Within CCSD(T)//ωB97X-D3(BJ), the gas-phase ion-pair formation e⁻ + SiCpCl2 → SiCpCl⁺ + Cl⁻ + e⁻ (remark: not checked against measurements) is found to have a thermochemical threshold Eth(0 K) of 7.17 eV.

Within r2SCAN-D4//ωB97X-D3(BJ), the gas-phase dissociative ionization e⁻ + RhCp(CO)(CNMe) → RhCp(CO)⁺ + CNMe + 2 e⁻ (CNMe: methyl isocyanide) (remark: not checked against measurements) is found to have a thermochemical threshold Eth(0 K) of 9.40 eV.

An O atom (in ClHHfO; bonded to H and Hf, and to Hf of the surface) of the adsorbed product of the step (O)2HfCl2* + H2O → (O)2HfCl(OH)* + HCl (earlier: HfCl4 binds at O-H and loses Cl as HCl, then the grafted group loses Cl as HCl to another O-H) on hydroxylated monoclinic HfO2(-111), with 2.3 terminal OH and 2.3 bridging OH per nm² (coverage 0.76 per nm²) was studied in PBEsol ΔSCF on r2SCAN+rVV10 geometries (remark: its lab check passed, but had no case like this; the product may have lower forms), where its O 1s core-level binding energy (CLBE, from the surface's pre-adsorption vacuum level, aligned to one measured peak) equals 537.39 eV and its binding energy offset of the oxygen 1s photoemission peak from the substrate's own peak equals 2.04 eV.

Within harmonic transition-state theory on r2SCAN+rVV10//rev-vdW-DF2, the elementary step cyclo[C(CHCH)CHCHCHCHCH]* + O* -> cyclo[C(CHC)CHCHCHCHCH]* + OH* on the Mo(111) surface (remark: the same calculation in rev-vdW-DF2 missed its lab check on barriers) is found to have a log₁₀(k1/s⁻¹), forward step, per site with θ = 1 for each adsorbed reactant, T = 200 °C of 7.1, a log₁₀(k1/s⁻¹), forward step, per site with θ = 1 for each adsorbed reactant, T = 300 °C of 8.2, a log₁₀(k1/s⁻¹), forward step, per site with θ = 1 for each adsorbed reactant, T = 400 °C of 9.0 and a log10 of the reverse rate constant in s⁻¹ at 300 °C, per site at unit coverages of 9.3.

Al substituting for Co at the coincidence interface of Si-terminated CoSi2(111) with Ta-terminated WC-type TaN(0001) (substitutional on Co (1.5 Å from the interface plane, one solute per 0.86 nm²), 7:12 commensurate cells, misorientation 10.9°, TaN strains -2.2% and -2.2%) was studied in r²SCAN (remark: not checked against measurements; an idealized interface, with no sites tried inside the TaN), where its energy of the segregated solute minus that of the solute on a substitutional site in bulk CoSi2 equals -1.02 eV.

SiCl4 adsorbed on Ru/Si-terminated CsCl-type RuSi(110) was studied in detailed balance with unit sticking on rev-vdW-DF2 (remark: this method missed its lab check on binding energies), where its base-10 logarithm of the desorption rate constant in s⁻¹ at 200 °C equals 11.8, its base-10 logarithm of the desorption rate constant in s⁻¹ at 300 °C equals 12.4 and its base-10 logarithm of the desorption rate constant in s⁻¹ at 400 °C equals 12.8.

Within HSE06-D3(BJ) on r2SCAN+rVV10 geometries, one Ar atom + pristine 1L-WS2 (1H phase, no substrate) (remark: r2SCAN+rVV10 missed its lab check on the few such cases measured) is found to have an E(physisorbed system) − E(clean surface) − E(free adsorbate) of -0.127 eV.

Within r2SCAN+rVV10, a Cl atom (in Cl3MoO; bonded to Mo, and to Ir of the surface; Cl-Mo 2.38 Å, Cl-surface Ir 2.42 Å) of reacted MoOCl4 (split into Cl3MoO (on Ir) and Cl (on Ir)) on clean Ir(111) surface (adsorbed at an areal density of 0.98/nm²) (remark: other products may be lower) is found to have a vertical distance above the highest heavy atom of the adsorbate-free surface of 2.5 Å.

a T-phase (P42/nmc) ZrO2 (101) film with 2 layers of metal ions and vacuum on both sides (indices based on a 3.6 × 3.6 × 5.2 Å unit cell, bare surfaces) was studied in HSE06 on r2SCAN+rVV10 geometries (remark: this method missed its lab check; the k-mesh can miss a band edge), where its ionisation potential from the bulk valence band maximum averaged over the two faces equals 8.31 eV.

the dissociative attachment process e + CF3CH2CF3 → F⁻ + CF3CH2CF2 in the gas phase (parent molecule: 1,1,1,3,3,3-hexafluoropropane) was studied in ωB97M-V//ωB97X-D3(BJ) (remark: not checked against measurements), where its thermochemical threshold Eth(0 K) equals 2.06 eV.

interstitially dissolved F at the Σ3 (111)[1-10] symmetric tilt grain boundary in CsCl-type RuAl (solute coverage of 1.62 nm⁻²) was studied in r²SCAN, where its closest F-Al approach equals 1.99 Å, its fluorine solute charge by Bader partitioning equals -0.97 e and its change in grain boundary normal expansion with respect to the clean boundary equals 0.03 Å.

Within r²SCAN, t-Hf0.5Zr0.5O2 (space group P42/nmc) co-doped with 12.5% Y and 6.25% Ge on cation sites plus 3.12% compensating V_O per O site (zero stress, one Hf13Zr13Y4Ge2O62 special quasirandom structure (SQS)) (remark: not checked against measurements) is found to have a pseudocubic short-axis length of 5.101 Å, an intermediate axis length of the pseudocubic unit cell of 5.123 Å and a max(apc, bpc, cpc) of 5.178 Å.